Simulation summary

HCOOH* + O* → HCOO* + OH* step on the (0001) surface of Ru; optB88-vdW//rev-vdW-DF2 (remark: not checked against measurements); reaction energy (each species adsorbed separately) -0.36 eV
amorphous Ta2O5 with 4.7 OH per nm², reaction MoCl5 → MoCl4* + Cl* at a full inhibitor layer of (dimethylamino)trimethylsilane (bound by SiMe3(NMe2) + H* → SiC3H9* + C2H7N; 3.9 per nm²), less one molecule per cell,, 1.27 nm² cell; r²SCAN+rVV10 (remark: not checked against measurements; a product has no bond to the surface, and might desorb; one patch of a glass that a learned potential made; the slab has a lower form); reaction energy (from the separated reactants to the adsorbed products) -1.15 eV